* Au4Zn [R-3m], (10-11) surface plane, d_slab = 10.0 Å: HISS density of states within about 0.2 eV of the Fermi level 0.285 states/eV per atom
* Au5Cu4Ge [P4/mmm], (101) surface, 6.1 Å film: vdW-DF density of states within about 0.2 eV of the Fermi level 0.344 states/eV per atom
* Sc2Cu2Zn3 [C2/m], (100) surface plane, d_slab = 4.2 Å: r2SCAN density of states within about 0.2 eV of the Fermi level 0.690 states/eV per atom
* Y3CoTe [P21/m]: r2SCAN density of states within about 0.2 eV of the Fermi level 0.705 states/eV per atom
* BaCoGe [P4/nmm]: r2SCAN density of states within about 0.2 eV of the Fermi level 0.548 states/eV per atom, spin polarisation near the Fermi level -34.11 %, largest spin moment on one atom 0.054 μB
* double perovskite Ba2YOsO6, (110) surface plane, d_slab = 8.8 Å: r2SCAN (remark: not the ground state) density of states within about 0.2 eV of the Fermi level 0.214 states/eV per atom, spin polarisation near the Fermi level 48.08 %, largest spin moment on one atom 1.234 μB
* Hf2Ge [I4/mcm], (101) surface, 6.1 Å film: PBEsol density of states within about 0.2 eV of the Fermi level 0.949 states/eV per atom
* ordered Hf0.5Ti0.5Ni [P21/m], (100) surface plane, d_slab = 4.7 Å: r2SCAN+rVV10 (remark: doubtful) density of states within about 0.2 eV of the Fermi level 0.818 states/eV per atom
* GdPdAl, (10-10)-oriented film, thickness ≈ 12 Å, Sc substituted for the outermost Gd: r2SCAN density of states within about 0.2 eV of the Fermi level 0.631 states/eV per atom, spin polarisation near the Fermi level 15.43 %, largest spin moment on one atom 7.152 μB
* Hf4CoP [P4/mcc], (101) surface, 8.1 Å film: HSE06 density of states within about 0.2 eV of the Fermi level 0.540 states/eV per atom
* Sc5GeSe5 [C2/m], (100) surface, 17.1 Å film: PBEsol density of states within about 0.2 eV of the Fermi level 0.312 states/eV per atom
* MgTi4N5 [Immm], (010) surface plane, d_slab = 8.4 Å: r2SCAN+rVV10 density of states within about 0.2 eV of the Fermi level 0.300 states/eV per atom